DFT results

Al<sub>5</sub>Ir<sub>3</sub>La (Pnma) by r²SCAN → Bader partial charge averaged over La sites 1.54 e, Bader partial charge averaged over Ir sites -3.66 e, Bader partial charge averaged over Al sites 1.89 e
CuY<sub>2</sub>Ge<sub>3</sub> (Fmmm) by r²SCAN → mean atomic volume 19.8 Å^3/atom
PbBaSi<sub>2</sub>O<sub>6</sub> (Cmcm) by r²SCAN → hydrostatic pressure coefficient of the energy gap 55.7 meV/GPa, computed slope of E<sub>g</sub> versus the natural logarithm of volume -3.72 eV, computed direct band gap deformation potential ∂E<sub>g</sub>,dir/∂ln V -3.64 eV, bulk modulus (K) 66.7 GPa
K3In3SnS8 (R-3m) by r²SCAN+rVV10 shifted to the HSE06 gap → refractive index at 589 nm (E ⊥ c) 2.43, refractive index along the c axis at 589 nm 2.28
BaK<sub>3</sub>Rb<sub>2</sub>Br<sub>6</sub> (C2/m) by r²SCAN+rVV10 → orbital-resolved DOS at E<sub>F</sub> for Ba 5d (eV⁻¹ per Ba atom) 1.85, orbital-resolved DOS at E<sub>F</sub> for Br 4p (eV⁻¹ per Br atom) 0.025
hcp Cu by r²SCAN → visible light transmission (VLT) through a 10 nm film 30 %, bandwidth of hyperbolic dispersion 0.00 eV, ⟨ε<sub>2</sub>^inter⟩ (800–2500 nm) 0.97
Fr2NaMoBr6 (Fm-3m) by r²SCAN+U+rVV10 → unsigned on-site spin magnetic moment (Mo, w/ SOC) 2.31 μ_B
Ag<sub>3</sub>MgY<sub>4</sub> (Pmmm) by r²SCAN → interband ε<sub>2</sub> at 3 eV 7.3, interband ε<sub>2</sub> at 5 eV 4.8
Ag<sub>4</sub>LaBa<sub>3</sub> (P4/mmm) by r²SCAN → electronic density of states at the Fermi level N(E<sub>F</sub>) 0.96 per eV per atom
KRbAs<sub>2</sub>S<sub>4</sub> (C2) by r²SCAN+rVV10 shifted to the HSE06 gap → static index of refraction (electronic only) 2.34, electronic part of the relative permittivity (ε<sub>el</sub>) 5.47, optical constant n at 589 nm 2.57, double refraction at long wavelengths 0.818, optical anisotropy Δn (589 nm) 1.151, photon energy at which the direct absorption coefficient reaches 1 μm⁻¹ 2.74 eV
Zn<sub>6</sub>Hf<sub>2</sub>Y (P6/mmm) by r²SCAN → Bader partial charge averaged over Y sites 1.56 e, Bader partial charge averaged over Hf sites 1.36 e, Bader partial charge averaged over Zn sites -0.71 e
LaMgZn (Pmma) by r²SCAN → electronic density of states at the Fermi level N(E<sub>F</sub>) 0.72 per eV per atom
Tl3BiPu2S6 (C2/m) by r²SCAN+rVV10 → E_above_hull 0.0 meV atom⁻¹, E<sub>coh</sub> per atom 4.13 eV/atom, density 7.73 g/cm³, formation enthalpy with spin-orbit coupling -1.100 eV/atom
Hg<sub>2</sub>CsF<sub>5</sub> (Immm) by r²SCAN → electronic band gap at the r2SCAN level without SOC 2.01 eV
GaLiRb<sub>2</sub>As<sub>2</sub> (Ibam) by r²SCAN+rVV10 → stiffness matrix element C<sub>44</sub> 9.6 GPa, stiffness matrix element C<sub>55</sub> 20.8 GPa, stiffness matrix element C<sub>66</sub> 10.7 GPa
NH<sub>4</sub>CrF<sub>4</sub> (P4<sub>2</sub>/mbc) by r²SCAN+U+rVV10 → 2p-projected electron count per N site in the occupied bands 4.2, N 2p-band center vs. VBM (occupied states) -7.29 eV, 1s-projected electron count per H site in the occupied bands 0.4, H 1s-band center vs. VBM (occupied states) -7.31 eV, 3d-projected electron count per Cr site in the occupied bands 3.9, Cr 3d-band center vs. VBM (occupied states) -2.02 eV
Sn<sub>4</sub>Mg<sub>4</sub>Sr<sub>3</sub> (Immm) by r²SCAN → first-neighbor distance r(Mg–Sn) 2.92 Å, first-neighbor distance r(Sr–Sn) 3.46 Å
pyrochlore Ru<sub>2</sub>Hg<sub>2</sub>O<sub>7</sub> by HSE → computed direct gap E<sub>g</sub>^dir 1.22 eV
C7H7NO5U (P-1) by r²SCAN+rVV10 → first-neighbor distance r(H–O) 0.97 Å, first-neighbor distance r(H–C) 1.08 Å, first-neighbor distance r(C–O) 1.25 Å, first-neighbor distance r(N–C) 1.34 Å, first-neighbor distance r(U–O) 1.78 Å
InFeCe<sub>3</sub>S<sub>7</sub> (P6<sub>3</sub>) by r²SCAN (remark: One compound that might be among its lowest competing phases, Ce3InS6 (structure by analogy, space group Pnnm, with 40 atoms in its primitive cell), went uncalculated, so the energy above the hull may be too low) → E_above_hull 20 meV atom⁻¹
Ga<sub>2</sub>CuSe<sub>4</sub> (P-42m) by r²SCAN → incompressibility 48 GPa
Cu<sub>2</sub>Rb<sub>3</sub>F<sub>7</sub> (I4/mmm) by r²SCAN+U → average QTAIM atomic volume of Rb 23.6 Å^3, average QTAIM atomic volume of Cu 8.7 Å^3, average QTAIM atomic volume of F 13.8 Å^3
CrMo<sub>4</sub>Nb (P4/mmm) by r²SCAN → Bader partial charge averaged over Nb sites 0.61 e, Bader partial charge averaged over Mo sites -0.21 e, Bader partial charge averaged over Cr sites 0.22 e
Cu<sub>4</sub>Dy<sub>3</sub>Ge<sub>4</sub> (Immm) by r²SCAN → 5d-projected electron count per Dy site in the occupied bands 2.3, normalized first moment of the occupied Dy 5d projected density of states about E<sub>F</sub> -2.79 eV, 3d-projected electron count per Cu site in the occupied bands 9.7, normalized first moment of the occupied Cu 3d projected density of states about E<sub>F</sub> -3.31 eV, 4s-projected electron count per Ge site in the occupied bands 1.4, normalized first moment of the occupied Ge 4s projected density of states about E<sub>F</sub> -8.99 eV